Computed values

Formula  Case  Method  Remark  Lattice thermal conductivity κ$_L$ at 200 K [W m⁻¹ K⁻¹]  Lattice thermal conductivity κ$_L$ at 400 K [W m⁻¹ K⁻¹]  Lattice thermal conductivity κ$_L$ at 600 K [W m⁻¹ K⁻¹]
aluminum nitride  Fe$_{\mathrm{i}}$, q = +2, defect density 1×10²⁰ cm⁻³, without phonon-carrier scattering, orientational average  PBEsol (partly with r2SCAN force constants) + T-matrix and Boltzmann transport  the same calculation in r2SCAN missed its lab check on dopants that give free carriers; the defect's scattering is probably a little low  225  120  83.8